DFT results

formula, space group, theory, d_min(Hf–first shell) [Å], longest center-to-vertex distance in the Hf coordination polyhedron [Å]
ordered Hf₀.₅Ti₀.₅O₂, "C2/m, no. 12", PBEsol, 2.010, 2.123